First-principles data

HSE06 on r2SCAN geometries predicts that Zn-doped 3C-SiC (F-43m) with 6.25% of the Si sites substituted (3.0×10²¹ cm⁻³) (periodically repeated neutral dopants, lattice constants fixed at the undoped r2SCAN values, no SOC) (remark: not checked against measurements; unreliable, as the coarse k-mesh may polarize the carriers falsely; its carriers are neither clearly free nor bound) has a spin splitting of the conduction band edge (minority minus majority) of 0.032 eV.